Crystal; Case; Functional; Remark; Result
non-crystalline In–Ga–Zn oxide with [In]:[Ga]:[Zn] = 2:3:1; O atom (of those within 4 Å) whose 1s level changes most at an O vacancy (charge +2); HSE06 ΔSCF on r²SCAN geometries; "not checked against measurements; a learned potential made the glass; some sites include a lasting rearrangement of the glass"; scatter (1σ) of the core-level O 1s binding-energy shift (over 36 sites) 0.51 eV
amorphous In-Ga-Zn oxide (In:Ga:Zn = 3:1:2); "O atom (of those within 4 Å) whose 1s level changes most at an O vacancy holding one H (charge -1; with two electrons trapped on metals)"; r²SCAN ΔSCF; "not checked against measurements; a learned potential made the glass; most sites may ionize in a larger cell; some sites aren't minima in HSE06; some sites include a lasting rearrangement of the glass; most sites are probably less stable than at charge +1"; scatter (1σ) of the core-level O 1s binding-energy shift (over 22 sites) 0.41 eV